Formula & Space group & Case & Functional & Remark & Result & lab value \\
\hline
rhombohedral Zn$_{6}$InGa$_{8}$ & #148 & (0001) face, 9.4 Å film & PBEsol & - & surface energy per unit area 0.6 J m-2 & - \\
hexagonal ScZn$_{2}$ & #191 & - & r2SCAN & - & mean density of states in a window of roughly ±0.2 eV centred on E$_{F}$ 0.600 states/eV per atom; ⟨v$_{F}$⟩ 5.309 10⁵ m/s & - \\
monoclinic FeCu$_{2}$Co$_{2}$Pt$_{4}$ & #8 & - & PBEsol+DMFT & - & highest long-lived on-site d-electron moment in the paramagnetic (PM) phase 2.700 μ_B; instantaneous d-shell moment (maximum over sites) 2.884 μ_B & - \\
hexagonal TiNbCo$_{6}$ & #187 & neutral Co monovacancy (site 1 of 2), 24-atom cell & PBEsol & - & average outward displacement of the defect's nearest neighbors -0.010 Å; largest atomic shift in the host crystal 0.096 Å & - \\
orthorhombic CdHgSeTe & #26 & - & PBEsol & - & bulk modulus B 46 GPa & - \\
monoclinic K$_{3}$Sb$_{2}$ & #15 & (110) face, 6.4 Å film & r2SCAN+rVV10 & - & surface energy per unit area 0.2 J m-2 & - \\
NaCl & - & (001) face, 8.4 Å film & r2SCAN & - & E$_{vac}$ − E$_{VBM}$ 7.1 eV & NaCl (Fm-3m): ionisation energy = 9 eV \\
VRh3 & Pm-3m & Sb substituting for Rh, 1 in 24 & optB88-vdW & doubtful: it includes the strain energy of another functional's geometry & energy of substitution 0.4 eV & - \\